Task: estimate the r²SCAN result for cubic barium zirconate [Pm-3m] (cubic perovskite, ideal tensile test along [100], cell free to relax under zero stress in the other components) (remark: past the first instability in r2SCAN).
Answer: true axial stress σ_t under 5% tensile strain 11.0 GPa, true axial stress σ_t under 7.5% tensile strain 14.7 GPa, true axial stress σ_t under 10% tensile strain 17.3 GPa, true axial stress σ_t under 12.5% tensile strain 19.3 GPa, true axial stress σ_t under 15% tensile strain 20.6 GPa and true axial stress σ_t under 17.5% tensile strain 21.4 GPa

Q: What does RPBE give for tetragonal pentamolybdenum trisilicide [I4/mcm] (W5Si3 structure, under uniaxial tensile stress along [110]) (remark: past the first instability in r2SCAN)?
A: The true axial stress σ_t under 12.5% tensile strain is 23.9 GPa, the true axial stress σ_t under 15% tensile strain is 25.1 GPa, the true axial stress σ_t under 17.5% tensile strain is 25.5 GPa, the true axial stress σ_t under 20% tensile strain is 25.5 GPa, the true axial stress σ_t under 22.5% tensile strain is 25.3 GPa and the true axial stress σ_t under 25% tensile strain is 24.6 GPa.

Q: What does GGA-PBEsol give for Al3Sc [Pm-3m] (L12 structure, under a constant hydrostatic pressure of 8 GPa, in tension along [100], other stresses relaxed, stress and strain counted from the hydrostatic state) (remark: past the first instability in r2SCAN)?
A: The true axial stress σ_t under 32.5% tensile strain is 25.4 GPa, the true axial stress σ_t under 35% tensile strain is 25.4 GPa, the true axial stress σ_t under 37.5% tensile strain is 25.6 GPa, the true axial stress σ_t under 40% tensile strain is 25.8 GPa, the true axial stress σ_t under 42.5% tensile strain is 26.0 GPa and the true axial stress σ_t under 45% tensile strain is 26.2 GPa.

Q: What does RPBE give for an ordered alloy formed by replacing 1 out of every 16 Mo atoms with Au in molybdenum [Im-3m] (neutral Mo15Au supercell, space group Pm-3m, uniaxial tension along [100], transverse stresses relaxed)?
A: The true axial stress σ_t under 1% tensile strain is 2.66 GPa, the true axial stress σ_t under 2.5% tensile strain is 6.33 GPa, the true axial stress σ_t under 5% tensile strain is 11.6 GPa, the true axial stress σ_t under 7.5% tensile strain is 15.8 GPa, the true axial stress σ_t under 10% tensile strain is 18.2 GPa and the true axial stress σ_t under 11.2% tensile strain is 18.5 GPa.

Q: What does RPBE give for hexagonal indium phosphide [P63mc] (B4 structure, tensile axis ∥ [0001], uniaxial stress state)?
A: The true axial stress σ_t under 1% tensile strain is 1.00 GPa, the true axial stress σ_t under 2.5% tensile strain is 2.45 GPa, the true axial stress σ_t under 5% tensile strain is 4.67 GPa, the true axial stress σ_t under 7.5% tensile strain is 6.58 GPa, the true axial stress σ_t under 10% tensile strain is 8.09 GPa and the true axial stress σ_t under 12.5% tensile strain is 9.05 GPa.

Q: What does r²SCAN give for TiO2 [I41/amd] (anatase structure, in tension along [100], other stresses relaxed) (remark: past the first instability in r2SCAN)?
A: The true axial stress σ_t under 20% tensile strain is 25.3 GPa, the true axial stress σ_t under 22.5% tensile strain is 25.4 GPa, the true axial stress σ_t under 25% tensile strain is 25.2 GPa and the true axial stress σ_t under 27.5% tensile strain is 24.7 GPa.

Q: What does r²SCAN give for cubic beryllium telluride [F-43m] (under [100] uniaxial tensile stress)?
A: The true axial stress σ_t under 1% tensile strain is 0.81 GPa, the true axial stress σ_t under 2.5% tensile strain is 2.04 GPa, the true axial stress σ_t under 5% tensile strain is 4.15 GPa, the true axial stress σ_t under 7.5% tensile strain is 6.27 GPa, the true axial stress σ_t under 10% tensile strain is 8.38 GPa and the true axial stress σ_t under 12.5% tensile strain is 10.4 GPa.

Task: estimate the r²SCAN result for cubic cadmium telluride [F-43m] (under [211] uniaxial tensile stress).
Answer: true axial stress σ_t under 15% tensile strain 5.68 GPa, true axial stress σ_t under 17.5% tensile strain 6.22 GPa, true axial stress σ_t under 19% tensile strain 6.33 GPa, true axial stress σ_t under 20% tensile strain 6.29 GPa, true axial stress σ_t under 21.2% tensile strain 6.10 GPa and true axial stress σ_t under 22.5% tensile strain 5.58 GPa

Q: What does r²SCAN give for cubic aluminum phosphide [F-43m] (under [100] uniaxial tensile stress) (remark: past the first instability in r2SCAN)?
A: The true axial stress σ_t under 32.5% tensile strain is 34.0 GPa, the true axial stress σ_t under 35% tensile strain is 34.5 GPa, the true axial stress σ_t under 37.5% tensile strain is 34.6 GPa and the true axial stress σ_t under 40% tensile strain is 33.7 GPa.